amorphous phase of Hf2Si2O5N2, reaction Si-N + H2 → Si-H + H-N of one molecule with one Si-N bond, at one 1.68 Å bond picked for a low transition state, with the attacked Si bonded to 2 O and 2 N, and the leaving N to 2 Si and 1 Hf at angles of 121° and 128° to the bond | r2SCAN on r2SCAN+rVV10 geometries (remark: barely checked against measurements; a learned potential made the glass; other bonds change too; probably about 0.2 eV too low, to judge by coupled cluster on molecules; the search is unsure in glasses with a metal; includes the molecule's move from another atom, where it may react more easily; the attacked bond doesn't fully break) | barrier to reaction from the molecule's energetically most favourable state beside the bond 1.18 eV
(101) surface of α-cristobalite SiO2 with 4.9 Q³ silanols per nm², reaction Mg-O-H* + SiH3(NiPr2) → Mg-O-SiH3* + HNiPr2 (next cycle's ligand exchange; following O-H* + MgCp2 → O-Mg(C5H5)* + CpH and then O-Mg(C5H5)* + H2O → O-Mg(OH)* + CpH; the grafted Mg is bonded to two O and one OH of the surface), 1.63 nm² cell | HSE06-D3(BJ)//r2SCAN+rVV10 (remark: not checked against measurements; the reference surface relaxed to a lower form; the starting fragment isn't quite the equation's; the surface rearranged as it relaxed) | reaction energy from separated reactants to separated products -0.62 eV
excess Co atom in non-crystalline Y2O3, mean over cells' lowest sites | PBEsol on r2SCAN geometries (remark: not checked against measurements; a learned potential made the glass; charge or spin leaves the guest in some cells; an electronic state is unsure) | ε(-1/0) − Ev 3.59 eV
an NbOI2-type monolayer of TaOClI (Cl and I on alternate bridges, with the metals paired across Cl), in a form with no polar shift, on the polar form's lattice | PBEsol (remark: not checked against measurements; it has no polar well) | energy difference ΔE (this structure minus the polar one) 0.0 meV per 8-atom cell
amorphous In-Ga-Zn oxide (In:Ga:Zn = 1:1:4), O atom (bonded to 2 In and 2 Zn at 1.99 to 2.40 Å), defect-free, quenched sample 6 | HSE06 on r2SCAN geometries (remark: such values missed their lab check; a learned potential made the glass) | nuclear quadrupole coupling constant C_Q of ¹⁷O -2.57 MHz
amorphous mixed oxide of indium, gallium and zinc in the atomic proportions 2:1:3, In atom (bonded to 5 O and 1 H; to 6 O without the defect; 2.04 Å from the defect) at an O vacancy holding one H (charge +1; as H on metal; the missing O was bonded to 4 In; nearest metals In at 2.1 Å, In at 2.2 Å, In at 2.4 Å, In at 2.7 Å and Zn at 3.0 Å) | r2SCAN (remark: such values missed their lab check, which had only other elements; a learned potential made the glass) | C_Q (e²qQ/h) of ¹¹⁵In -232 MHz | η (EFG) 0.74
the reaction Al(CH3)3Cl* → Al(CH3)3* + Cl* on Ni(111) | RPBE//rev-vdW-DF2 (remark: a bond is so stretched that an adsorbate may be little more than its pieces; further bonds break past the saddle) | Ea from the adsorbed reactant 0.28 eV
wurtzite AlN (P63mc), Al-site Tc, charge -1, spin 5/2, about C3v symmetry, nucleus: Al with 4 N at 1.89 Å, 5.05 Å from the atom with the most spin | r2SCAN on HSE06 geometries (remark: the isotropic part lacks core polarization) | isotropic ²⁷Al HFCC 3.50 MHz | ²⁷Al anisotropic hyperfine constant b (A∥ = a + 2b) 0.35 MHz
non-crystalline Ga-Zn oxide of metal composition Ga:Zn = 2:1, O atom (neighbours Ga at 1.83 Å (which has 5 O), Ga at 1.85 Å (4 O), Zn at 1.99 Å (4 O)), defect-free, quenched sample 4, 1 eV broadening, energy scale calibrated to ZnO's measured peak | r2SCAN with half a core hole (remark: not checked against measurements; a learned potential made the glass) | cross section at the 1st of 3 maxima in the O K-edge NEXAFS spectrum 0.83 Mb | cross section at the 2nd of 3 maxima in the O K-edge NEXAFS 1.24 Mb | maximum cross-section of the 3rd of 3 peaks in the O K-edge absorption spectrum 0.54 Mb
H at an interstitial site in amorphous In-Mg oxide (In:Mg = 5:1 at. ratio), charge -1, as a hydroxyl whose O is bonded to In at 2.17 Å, In at 2.26 Å, In at 2.51 Å, with the next O 1.76 Å from H | r2SCAN (remark: a learned potential made the glass; this method's wavenumbers just missed their lab check) | harmonic O-H stretching frequency 3122 cm-1 | oxygen–hydrogen bond length 0.995 Å | Bader charge of H 0.60 e
displacement of 2 H2O from aqueous [Pb(C6H4O2)(H2O)2] by C6H4O2²⁻ to form [Pb(C6H4O2)2]²⁻, ligand, in any protonation state: catecholate | ωB97M-V/SMD//B3LYP-D4 with 12 explicit outer waters (remark: this method missed its lab check; the method's mean absolute error on like measurements is 2.5 log units) | base-10 logarithm of the binding constant K at 25 °C 8.0 | ΔrG° at 25 °C -45.6 kJ/mol
beta-Si3N4 (P63/m), C on Si's site next to C on Si's site, net spin 0 μB at charge -2 and 1 μB at charge -3, in a metastable form at charge -2 | DD-r2SCAN (remark: it has rearranged away from the named sites; one charge is never the lowest (negative U); one vibration describes it poorly; such values missed their lab check) | Huang–Rhys factor in charge state -2, starting from the geometry of charge state -3 21 | effective phonon energy ħΩ in charge state -2, along the -2/-3 configuration coordinate 64 meV | Huang–Rhys factor in charge state -3, starting from the geometry of charge state -2 39 | effective phonon energy ħΩ in charge state -3, along the -2/-3 configuration coordinate 60 meV | emission bandwidth at 0 K for hole capture by a center of charge -3 0.43 eV